Compound & Space group & Case & Theory & Remark & Result \\
\hline
N on O's site near the interface of amorphous Al2O3 on amorphous InGa3Zn2O8 & - & 6.3 Å into the amorphous InGa3Zn2O8 from interface 1, at a site bonded to 1 Ga + 2 In + 1 Zn & HISS & one site in one model; a metastable level in HSE06; the glass itself may hold the carrier; includes a wider rearrangement of the stack; not converged with the cell's size; its depth differs with its charge; the same calculation in HSE06 missed its lab check & (+2/+1) charge transition level above the a-InGa$_3$Zn$_2$O$_8$ VBM 2.82 eV \\
AlN(10-10), with one NH2 on each top Al and one H on each top N & - & reaction N-AlH2(NMe3)* + NH3 → N-AlH(NH2)(NMe3)* + H2 (co-reactant's ligand exchange; following N-H* + AlH3(NMe3) → N-AlH2(NMe3)* + H2; the grafted Al is bonded to one N and two NH2 of the surface), 0.93 nm² cell & HSE06-D3(BJ)//r2SCAN+rVV10 & not checked against measurements & reactant adsorption energy (negative if bound) -0.47 eV; energy change on going from infinitely separated reactants to surface-bound products, before any desorb -0.71 eV \\
the reaction AlH3(N(CH3)3)* → AlH2(N(CH3)3)* + H* on Mo(110) precovered with 3.6 N(CH3)2 per nm² & - & 1.12 nm² cell & harmonic transition-state theory on r2SCAN+rVV10//rev-vdW-DF2 & the same calculation in rev-vdW-DF2 missed its lab check on clean surfaces' barriers; the layer rearranges into a higher form than its reference, and a lower one may exist; it may split as it lands; may be too fast, as any rise to the separated fragments isn't counted & log10(k$_1$/s⁻¹), forward step, T = 200 °C 12.8; log10(k$_1$/s⁻¹), forward step, T = 300 °C 12.9; log10(k$_1$/s⁻¹), forward step, T = 400 °C 12.9 \\
(2×2) adatom and rest-atom reconstruction of bare Si(111) & - & C atom (bonded to 3 H and C; one of 2 alike) of intact adsorbed acetylacetone (enol), coverage 0.65 per nm² & r2SCAN ΔSCF on r2SCAN+rVV10 geometries & the real surface's full reconstruction is left out; at best metastable, as a reacted form is lower & BE(C 1s) relative to E$_{vac}$ of the surface prior to adsorption (single-line experimental calibration) 289.33 eV \\
Ge(100)-(2×1) with one OH and one H on each dimer (OH all on the same side of the row) and adsorbed NF$_3$ & - & coverage 0.78 per nm², intact & r2SCAN+rVV10 & at best metastable, as a reacted form is lower in r2SCAN+rVV10 & d$_{min}$(F_ads···H_surf), nonbonded 2.29 angstrom; largest change in F-N bond length on adsorption 0.007 angstrom \\
ordered Hf$_{0.5}$Zr$_{0.5}$O$_2$ & Pc & $\mathrm{La_{Hf}}$–$\mathrm{V_{O}}$, polar orthorhombic phase, Hf and Zr in alternate (001) planes, charge 0, spin 1/2, on the O site with 2 Hf and 1 Zr at a mean 2.11 Å, about C1 symmetry, nucleus: Zr with 6 O at 2.04 to 2.23 Å, with the most spin & HSE & the isotropic part lacks core polarization & ⁹¹Zr dipolar hyperfine term T (A∥ = a$_{iso}$ + 2T) -14.8 MHz \\
amorphous indium-gallium oxide (1:2 In:Ga) & - & O atom (bonded to 1 In and 2 Ga at 1.81 to 2.14 Å), defect-free, quenched sample 6 & LAK on r2SCAN geometries & such values missed their lab check; a learned potential made the glass & electric quadrupole coupling constant C_Q of the O-17 nucleus 4.84 MHz \\
amorphous HfO2 with 6.7 OH per nm² & - & Si atom (bonded to 2 H and 2 N) of intact adsorbed SiH2(NMe2)2, coverage 0.84 per nm² & r2SCAN on r2SCAN+rVV10 geometries & one small patch, and a learned potential made the glass & initial-state Bader charge of Si (no core hole) 2.84 e; atoms-in-molecules (AIM) charge on Si with the core vacancy present and its charge counted 2.37 e; increase in the adsorbate's Bader electron population with the core hole (an overestimate of the charge transfer) 0.11 \\
reaction Ir(C2H4)2(Cp)* → Ir(cyclo[CCHCHCHCH])(C2H4)2* + H* on Ir(111) precovered with 1.2 (Cp) per nm² & - & 1.61 nm² cell & r2SCAN+rVV10//rev-vdW-DF2 & the same calculation in rev-vdW-DF2 missed its lab check on clean surfaces' barriers; any barrier to entering the layer is left out & transition-state level on the energy profile, with the gas-phase reactant as zero -0.90 eV \\
reaction Hf(CH3O)(MeCp)2(CH3)* → Hf(CH3O)(MeCp)2(CH2)* + H* on Si-terminated HfSi(210) (axes b < c < a) & - & - & rev-vdW-DF2 & - & length of the breaking C-H bond in the transition state 1.77 angstrom; imaginary frequency of the transition state (magnitude, rigid slab) 1023 cm-1; net Bader charge of the adsorbate at the transition state -0.68 e; zero-point energy correction to the forward activation energy -0.19 eV \\
MgZnO2 (Pmc21) with F on 6.25% of the O sites (2.6×10²¹ cm⁻³) & - & ordered alloy, periodic array of neutral dopants, site beside 2 Mg and 2 Zn, at the undoped r2SCAN lattice, site symmetry m, no spin-orbit coupling & HSE06 on r2SCAN geometries & this method missed its lab check; another form is close in energy, and other methods may prefer it & Drude optical mass parallel to a for the undoped host bands rigidly filled with the same number of conduction electrons 0.567 m₀; b-axis optical mass m*$_{opt}$ (undoped host, rigid bands, same electron concentration) 0.584 m₀; cc component of the optical mass tensor for undoped host bands rigidly filled to the same electron density 0.574 m₀ \\
wurtzite ZnO & - & $\mathrm{Os_{Zn}}$ defect, charge +3, spin 1/2, about Cs symmetry, nucleus: O with 1 Os at 1.85 Å and 3 Zn at 2.12 to 2.19 Å, 1.85 Å from the atom with the most spin, mean of 2 alike & DD-PBE0 on HSE06 geometries & - & isotropic part of the ¹⁷O hyperfine tensor -1.95 MHz; anisotropic part b of the ¹⁷O hyperfine interaction (A∥ = a$_{iso}$ + 2b) -5.99 MHz; ¹⁷O nuclear quadrupole coupling e²Qq/h 6.19 MHz; Voronoi atomic spin population ρ 0.022 electrons \\